| crystal | symmetry | system | functional | d_NN(Te), bulk, q = +2 [Å] | Löwdin atomic charge on Te in the bulk (q = +2) [e] |
|---|---|---|---|---|---|
| elemental silicon (Si) | Fd-3m | Si-site Te impurity at the 90-degree Shockley partial dislocation, Burgers vector 1/6⟨112⟩, line along ⟨110⟩, glide plane (111), core structure: glide set, with the double-period reconstruction, one defect per 15.4 Å of line | r2SCAN | 2.63 | 0.43 |